C15 ZrCr$_2$ [Fd$\bar{3}$m], neutral antisite Zr on the Cr sublattice, Cr-rich case, periodic cell with 24 atoms by r²SCAN (remark: doubtful) => formation enthalpy 0.57 eV
YSc$_2$Al$_3$N$_6$ [P$\bar{3}$m1], neutral vacant Sc site, 48-atom cell, μ$_i$ = μ$_i$(pure element) by optB88-vdW (remark: doubtful: it includes the strain energy of another functional's geometry) => formation enthalpy 9.30 eV